Relaxed structures from a DFT study of Zr on La's site next to interstitial H in La2O3 (P-3m1)

They can include metastable forms, forms that only their symmetry keeps from distorting, and reference structures, such as a clean host or a free molecule. Many lattices were held, and may come from another functional. Learned potentials proposed many of the starting structures, and made any amorphous part.

A supercell with the defect (1 H, 27 La, 42 O and 1 Zr atoms, charge +2), relaxed in r2SCAN:
71
Lattice="9.8381 -3.408 0 1.9676 -10.224 -6.127 -1.9676 10.224 -6.127" pbc="T T T"
O 0.05 0.021 -12.209
La 1.966 -1.073 -10.913
La 7.883 -4.532 -10.735
La 5.857 -1.132 -10.72
O 7.847 -2.258 -10.11
O 5.919 1.163 -10.083
O 9.967 -5.559 -9.953
O 3.803 -2.209 -9.96
O 1.956 1.151 -9.96
O 7.853 -4.575 -8.352
O 5.93 -7.95 -8.315
O 9.882 -7.875 -8.279
O 3.938 -4.542 -8.327
O 5.865 -1.146 -8.294
O 3.826 2.137 -8.254
O 0.074 2.168 -8.333
O 7.916 2.262 -8.296
O 1.964 5.632 -8.2
Zr 1.927 1.42 -7.891
La 1.97 -5.692 -7.675
La 5.908 -5.691 -7.656
La 5.987 1.124 -7.651
La 7.923 -9.039 -7.634
La 9.829 -5.587 -7.559
La 3.978 -2.359 -7.574
La 7.843 -2.302 -7.625
La -0.022 4.489 -7.616
La 3.94 4.502 -7.602
O 2.136 -0.565 -7.497
H 3.454 -0.063 -6.58
O 1.931 2.968 -6.413
O 7.886 -6.77 -6.16
O 5.861 -3.439 -6.171
O 7.887 -0.061 -6.221
O 5.843 -10.189 -6.052
O 9.89 -10.186 -6.127
O 3.955 -6.833 -6.111
O 1.997 -3.421 -6.125
O 5.961 3.389 -6.109
O -0.013 6.909 -6.076
O 3.843 6.885 -6.053
O 9.489 -3.427 -6.026
O 4.221 0.028 -5.964
La 1.934 -7.954 -4.679
La 5.913 -7.969 -4.645
La 9.873 -7.967 -4.629
La 3.934 -4.588 -4.575
La 7.847 -4.547 -4.576
La 1.933 -1.174 -4.616
La -0.014 2.185 -4.649
La 3.978 2.268 -4.601
La 7.915 2.355 -4.574
La 1.95 5.8 -4.6
La 5.955 -1.136 -4.531
O 0.029 4.519 -4.059
O 3.89 4.544 -4.059
O 9.837 -5.688 -3.951
O 3.938 -2.29 -3.96
O 1.992 1.098 -3.99
O 1.977 -5.719 -3.91
O 5.879 -5.744 -3.873
O 7.847 -2.278 -3.862
O 5.974 1.16 -3.93
O 1.964 -1.14 -2.159
O 0.002 2.263 -2.175
O 7.836 -4.555 -2.079
O 5.896 -1.103 -2.112
La 1.978 1.15 -1.57
La 9.836 -5.689 -1.522
La 3.939 -2.284 -1.53
La 7.863 -2.258 -1.472

A supercell with the defect (1 H, 27 La, 42 O and 1 Zr atoms, charge +2), relaxed in HSE06:
71
Lattice="9.8381 -3.408 0 1.9676 -10.224 -6.127 -1.9676 10.224 -6.127" pbc="T T T"
O 0.056 0.03 -12.209
La 1.958 -1.076 -10.926
La -0.031 2.26 -10.799
La 7.873 -4.531 -10.726
La 5.845 -1.14 -10.708
O 7.843 -2.256 -10.118
O 5.926 1.163 -10.093
O 1.963 1.144 -9.957
O 9.955 -5.55 -9.946
O 3.792 -2.201 -9.944
O 7.833 -4.576 -8.364
O 5.931 -7.953 -8.321
O 9.888 -7.872 -8.284
O 3.931 -4.539 -8.326
O 5.862 -1.148 -8.301
O 3.834 2.139 -8.267
O 0.081 2.154 -8.337
O 7.922 2.259 -8.297
O 1.961 5.63 -8.2
Zr 1.94 1.421 -7.897
La 1.966 -5.699 -7.684
La 5.897 -5.692 -7.666
La 5.996 1.116 -7.664
La 7.931 -9.031 -7.644
La 9.797 -5.586 -7.557
La 3.98 -2.359 -7.57
La 7.839 -2.304 -7.631
La -0.022 4.469 -7.633
La 3.935 4.495 -7.622
O 2.145 -0.537 -7.441
H 3.475 -0.058 -6.548
O 1.936 2.954 -6.435
O 7.899 -6.762 -6.186
O 5.839 -3.44 -6.178
O 7.895 -0.079 -6.245
O 9.92 -10.177 -6.147
O 3.957 -6.843 -6.116
O 1.999 -3.419 -6.101
O 5.968 3.39 -6.107
O -0.017 6.933 -6.056
O 5.827 -10.188 -6.045
O 9.429 -3.445 -6.031
O 4.259 0.042 -5.961
O 3.807 6.908 -6.035
La 5.908 -7.979 -4.64
La 9.883 -7.972 -4.62
La 3.931 -4.589 -4.569
La 7.843 -4.544 -4.567
La 1.932 -1.191 -4.6
La -0.018 2.181 -4.645
La 3.985 2.266 -4.59
La 7.919 2.37 -4.563
La 1.944 5.815 -4.584
La 5.953 -1.131 -4.514
O 0.026 4.516 -4.068
O 3.88 4.541 -4.063
O 3.941 -2.289 -3.953
O 1.99 1.09 -4
O 1.98 -5.728 -3.907
O 5.875 -5.748 -3.878
O 9.83 -5.691 -3.945
O 7.843 -2.274 -3.857
O 5.983 1.165 -3.921
O 1.96 -1.146 -2.159
O 0.006 2.26 -2.191
O 7.829 -4.55 -2.071
O 5.896 -1.099 -2.109
La 1.978 1.147 -1.585
La 9.828 -5.693 -1.53
La 3.94 -2.287 -1.534
La 7.867 -2.248 -1.482

A supercell with the defect (1 H, 27 La, 42 O and 1 Zr atoms, charge +2), relaxed in PBEsol:
71
Lattice="9.8381 -3.408 0 1.9676 -10.224 -6.127 -1.9676 10.224 -6.127" pbc="T T T"
O 0.056 0.031 -12.208
La 1.955 -1.084 -10.944
La -0.028 2.254 -10.799
La 7.872 -4.529 -10.729
La 5.836 -1.143 -10.71
O 7.839 -2.256 -10.12
O 5.924 1.163 -10.099
O 1.961 1.13 -9.953
O 9.947 -5.552 -9.948
O 3.789 -2.202 -9.938
O 7.836 -4.57 -8.368
O 5.935 -7.956 -8.321
O 9.894 -7.868 -8.285
O 3.934 -4.54 -8.321
O 5.859 -1.147 -8.309
O 3.837 2.144 -8.278
O 0.075 2.157 -8.342
O 7.924 2.261 -8.303
Zr 1.939 1.425 -7.889
La 1.967 -5.703 -7.68
La 5.903 -5.692 -7.664
La 5.995 1.117 -7.665
La 7.939 -9.026 -7.639
La 9.784 -5.593 -7.554
La 3.986 -2.359 -7.564
La 7.837 -2.299 -7.631
La -0.02 4.465 -7.633
La 3.929 4.49 -7.627
O 2.16 -0.531 -7.383
H 3.458 -0.064 -6.545
O 1.937 2.978 -6.448
O 7.895 -0.078 -6.257
O 9.931 -10.174 -6.16
O 7.916 -6.746 -6.217
O 5.843 -3.435 -6.189
O 3.953 -6.859 -6.112
O 2.005 -3.435 -6.078
O 5.961 3.383 -6.112
O -0.017 6.933 -6.05
O 5.817 -10.19 -6.036
O 9.419 -3.436 -6.027
O 4.275 0.047 -5.956
O 3.793 6.91 -6.028
La 5.896 -7.988 -4.64
La 9.89 -7.972 -4.62
La 3.925 -4.589 -4.573
La 7.841 -4.538 -4.568
La 1.934 -1.192 -4.607
La -0.021 2.181 -4.644
La 3.995 2.264 -4.59
La 7.924 2.375 -4.564
La 1.946 5.813 -4.58
La 5.948 -1.123 -4.514
O 0.023 4.515 -4.057
O 3.944 -2.288 -3.953
O 1.993 1.094 -4.003
O 3.886 4.542 -4.047
O 5.876 -5.75 -3.885
O 1.979 -5.734 -3.904
O 9.827 -5.689 -3.946
O 7.843 -2.269 -3.852
O 5.99 1.17 -3.911
O 1.958 -1.149 -2.162
O 0.007 2.255 -2.198
O 3.928 -4.592 -2.091
O 7.826 -4.547 -2.075
O 5.894 -1.096 -2.107
La 1.98 1.146 -1.587
La 9.823 -5.694 -1.535
La 3.941 -2.291 -1.535
La 7.868 -2.244 -1.48

A supercell with the defect (1 H, 27 La, 42 O and 1 Zr atoms, charge +2), relaxed in RPBE:
71
Lattice="9.8381 -3.408 0 1.9676 -10.224 -6.127 -1.9676 10.224 -6.127" pbc="T T T"
O 0.05 0.021 -12.207
La 1.967 -1.073 -10.911
La 7.885 -4.533 -10.735
La 5.853 -1.135 -10.721
O 7.845 -2.258 -10.114
O 5.922 1.162 -10.088
O 3.799 -2.211 -9.958
O 1.957 1.15 -9.963
O 9.969 -5.557 -9.95
O 7.852 -4.576 -8.35
O 5.931 -7.95 -8.313
O 9.886 -7.873 -8.277
O 3.938 -4.549 -8.327
O 5.862 -1.147 -8.294
O 3.834 2.142 -8.254
O 0.068 2.169 -8.331
O 7.917 2.264 -8.295
O 1.963 5.631 -8.197
Zr 1.928 1.422 -7.886
La 1.97 -5.695 -7.674
La 5.909 -5.692 -7.653
La 5.991 1.122 -7.652
La 7.926 -9.036 -7.632
La 9.831 -5.587 -7.559
La 3.977 -2.365 -7.574
La 7.84 -2.302 -7.624
La -0.022 4.489 -7.614
La 3.94 4.503 -7.603
O 2.135 -0.571 -7.5
H 3.451 -0.069 -6.582
O 1.933 2.978 -6.406
O 7.887 -6.77 -6.163
O 5.858 -3.441 -6.174
O 7.885 -0.061 -6.227
O 9.895 -10.183 -6.132
O 3.957 -6.834 -6.111
O 2 -3.422 -6.124
O 5.967 3.392 -6.106
O -0.015 6.909 -6.075
O 3.837 6.889 -6.054
O 5.841 -10.189 -6.048
O 9.488 -3.421 -6.026
O 4.224 0.038 -5.963
La 1.934 -7.955 -4.679
La -0.013 2.184 -4.651
La 5.913 -7.969 -4.646
La 9.875 -7.967 -4.631
La 3.934 -4.589 -4.577
La 7.848 -4.546 -4.579
La 1.934 -1.176 -4.61
La 3.98 2.27 -4.6
La 7.917 2.359 -4.575
La 1.949 5.796 -4.603
La 5.954 -1.134 -4.529
O 0.028 4.515 -4.066
O 3.89 4.544 -4.064
O 9.836 -5.689 -3.953
O 3.94 -2.291 -3.96
O 1.993 1.097 -3.993
O 1.978 -5.72 -3.913
O 5.881 -5.741 -3.878
O 7.844 -2.277 -3.864
O 5.978 1.162 -3.929
O 1.964 -1.14 -2.158
O 0.003 2.261 -2.175
O 7.836 -4.552 -2.076
O 5.894 -1.1 -2.108
La 1.979 1.15 -1.569
La 9.835 -5.689 -1.52
La 3.939 -2.286 -1.528
La 7.862 -2.256 -1.471
